## half-Heusler BiNiY (space group F-43m)
WC results
computed lowest direct bandgap: 0.807 eV

## ordered Sc0.5In0.25Al0.25N (space group P4mm)
HLE17 results
computed lowest direct bandgap: 0.837 eV

## ordered PbCd3Se3.5S0.5 (space group Cm)
DFT-HSE06 results
computed lowest direct bandgap: 1.377 eV

## Ta2N2SO (space group P-1)
DFT-PBEsol results
computed lowest direct bandgap: 0.580 eV